Calculations on tetragonal In₈N₇Sb (#115) with GFN1-xTB (tight binding) (remark: without LO-TO splitting) yield a highest zone-center phonon of 444 cm⁻¹.
With hybrid DFT (HSE06), we obtain for TlIrS2 (P63/mmc) (remark: without LO-TO splitting) a highest zone-center phonon of 339 cm⁻¹.